bare Mo(110), surface Mo atom (bonded to H and 10 Mo, and to Si of the adsorbate; 0.1 Å above the adsorbate-free surface's top heavy atom; one of 2 alike) beside intact adsorbed SiH3(NiPr2), coverage 0.89 per nm²; r2SCAN on r2SCAN+rVV10 geometries (remark: at best metastable, as a reacted form is lower); Bader effective charge of molybdenum in the ground state 0.13 e; Bader atomic charge q(Mo) in the core-hole final state, hole charge counted -0.35 e